Simulation summary

According to TASK, the (010) surface of Mg2CdTe3 (Cc) (20.5 Å film) has an ionisation energy of 6.11 eV. At the TM level, VCoNi2Si5(0 1 0) (Imm2) (3.8 Å thick film) shows an ionisation energy of 4.53 eV. At the rev-vdW-DF2 level, a 2D form of Mg2Al2Se5 (P-3m1) (2-layer) shows an ionisation energy of 5.12 eV. At the HISS level, a V_O^{0} center (next to 1 Co and 2 Mn) in a sheet of Mn2CoO6 (27-atom simulation cell) (remark: not the ground state; doubtful: the cell's symmetry or starting geometry may have kept it from a lower structure) shows an ionisation energy of 9.61 eV.